First-principles data

Cd4 S2 Se3 Zn1 in #8 | Stillinger-Weber (force field) | transverse sound velocity v_t of the polycrystalline aggregate 2.561 km s⁻¹ | θ_D from elastic constants 288.1 K
Cd2 S3 Se1 Zn2 in #42 | Stillinger-Weber (force field) | transverse sound velocity v_t of the polycrystalline aggregate 2.713 km s⁻¹ | θ_D from elastic constants 316.5 K